{"compound": "hydroxylated α-cristobalite SiO2(101) (single silanols, 4.9 OH/nm²)", "system": "band of the O-H stretch of hydrogen-bonded OH bonded to Si (one mode per cell) at the reacting site after the step O-HfCl3* + iPrOH → O-HfCl2(OiPr)* + HCl (earlier: HfCl4 binds at O-H and loses Cl as HCl), simulation cell of 1.6 nm²", "method": "r2SCAN+rVV10", "remark": "not checked against measurements; the product may have lower forms", "IR band intensity per simulation cell (electric field along the surface normal) [km/mol]": 130}